DFT results

Within r2SCAN meta-GGA, Ni9H (P-3m1) is found to have a density ρ of 9.10 g/cm³, a formation energy ΔE_cp relative to the most competing phases of 18 meV/atom, an E_coh of 4.41 eV atom⁻¹ and a DOS at E_F of 1.22 per eV per atom.
Within r2SCAN meta-GGA, rhombohedral Fe3RbO5 (R32) is found to have a total magnetic moment per atom of 0.00 Bohr magnetons per atom.
Within r2SCAN meta-GGA, orthorhombic Ni2HfMgP2 (Pmn21) is found to have a total magnetic moment per atom of 0.00 Bohr magnetons per atom.
monoclinic NaAsTe2 (Cc) was studied in r²SCANh, where its calculated energy gap equals 1.24 eV.
Within r2SCAN meta-GGA, hexagonal OsU (P63/mmc) is found to have a calculated energy gap of 0.00 eV.
Within GGA-PBE, tetragonal ScSbO4 (I41md) is found to have a volume per atom of 12.2 Å^3/atom.
La3SbSe2 (I4/mmm) was studied in r²SCAN+rVV10, where its ΔH_f equals -2.00 eV atom⁻¹.
orthorhombic SnBa2OS3 (Ama2) was studied in HSE06 hybrid DFT, where its calculated energy gap equals 3.77 eV.